Calculated properties

| Crystal | System | Theory | Remark | E_ads of the molecule (negative = bound) [eV] |
|---|---|---|---|---|
| β-Si₃N₄(0001) with 6.0 Si-H/nm² and 6.0 NH/nm² | (cyclopentadienyl)tris(dimethylamido)hafnium adsorbed, 1.50 nm² periodic slab model | ωB97M-V//r²SCAN+rVV10 | not checked against measurements | -0.91 |
| clean (0001) facet of Ru | tris(acetylacetonato)ruthenium adsorbed, 1.57 nm² periodic slab model | optB88-vdW//r²SCAN+rVV10 | not checked against measurements; crowded by its periodic images; the adsorbed molecule has a nearly broken bond | -3.92 |
| amorphous TiO2 with 4.1 OH per nm² | TiCl4 adsorbed on a full inhibitor layer of acetylacetone (enol) (bound by Hacac + OH* → C5H7O2* + H2O; 2.0 per nm²), less one molecule per cell,, 1.46 nm² cell | r²SCAN+rVV10 | not checked against measurements; a better pose may have been missed; one patch of a glass that a learned potential made | -0.95 |
| bare TiN(100) | tricarbonyl(trimethylenemethane)ruthenium adsorbed on a full inhibitor layer of 1,3-diisopropylimidazol-2-ylidene (bound by IiPr → C9H15N2* + ½ H2; 1.7 per nm²), 1.78 nm² cell | r²SCAN+rVV10 | not checked against measurements; its electronic state is in doubt | -0.86 |
| amorphous Al₂O₃ film surface with an areal OH density of 7.2/nm² | WF6 adsorbed on a full inhibitor layer of (dimethylamino)trimethylsilane (bound by SiMe3(NMe2) + H* → SiC3H9* + C2H7N; 2.7 per nm²), 1.11 nm² periodic slab model | optB88-vdW//r²SCAN+rVV10 | not checked against measurements; one patch of a glass that a learned potential made; the slab has a lower form | -0.52 |
| clean (110) facet of W | (cyclopentadienyl)tris(dimethylamido)zirconium adsorbed on a full inhibitor layer of (dimethylamino)trimethylsilane (bound by SiMe3(NMe2) → SiC5H14N* + ½ H2; 2.0 per nm²), less one molecule per cell,, 1.48 nm² periodic slab model | optB88-vdW//r²SCAN+rVV10 | not checked against measurements | -1.79 |
| amorphous HfO2 with 6.7 OH per nm² | tetrakis(dimethylamido)hafnium adsorbed on a full inhibitor layer of CF3COOH (bound by CF3COOH + OH* → C2O2F3* + H2O; 4.2 per nm²), 1.19 nm² cell | r²SCAN+rVV10 | not checked against measurements; one patch of a glass that a learned potential made | -0.77 |
| amorphous WO₃ with 4.1 OH/nm² (model of the native oxide on W) | tricarbonyl(cycloheptatriene)molybdenum adsorbed, 1.46 nm² periodic slab model | optB88-vdW//r²SCAN+rVV10 | not checked against measurements; one patch of a glass that a learned potential made | -1.05 |
| amorphous SiO2 with 4.1 OH per nm² | hydridodimethylaluminium adsorbed, 1.45 nm² cell | ωB97M-V//r²SCAN+rVV10 | not checked against measurements; one patch of a glass that a learned potential made; the slab has a lower form | -1.26 |
| bare Cu(111) | tricarbonyl(trimethylenemethane)ruthenium adsorbed on a full inhibitor layer of isopropanol (bound by iPrOH → C3H7O* + ½ H2; 3.4 per nm²), less one molecule per cell,, 1.48 nm² cell | rev-vdW-DF2//r²SCAN+rVV10 | not checked against measurements; it binds more strongly between the inhibitors; the inhibitors move aside, over an unknown barrier | 0.17 |
| OH/H-terminated Si(100)-(2×1) (one of each per dimer, all OH on the same side of the dimer row) | RuO4 adsorbed, 1.18 nm² periodic slab model | optB88-vdW//r²SCAN+rVV10 | not checked against measurements; a lower, reacted state exists; an electron probably moves on adsorption | -0.81 |
| bare Mo(110) | MoF6 adsorbed on a full inhibitor layer of acetic acid (bound by AcOH → C2H3O* + O* + ½ H2; 3.9 per nm²), 1.54 nm² cell | rev-vdW-DF2//r²SCAN+rVV10 | not checked against measurements; the adsorbed precursor is ionized, so this holds only at about one per cell | -0.96 |
| clean (110) facet of Ta | Mo(CO)6 adsorbed, 1.23 nm² periodic slab model | optB88-vdW//r²SCAN+rVV10 | not checked against measurements; a bond of the adsorbed molecule is much longer than in the gas | -7.08 |